DFT results

compound  symmetry  case  functional  remark  result
orthorhombic CuMgZn  Imma, no. 74  uniaxially strained by +3% along [100], zero transverse strain  PBEsol  doubtful  strain energy 6.736 meV atom⁻¹
SnCdO2  P4mm  on the lattice of SnMgO2  PBE+D3(BJ)  -  mean nearest-neighbour distance 2.195 Å; Cd-site bond length averaged over the 4 nearest neighbours 2.244 Å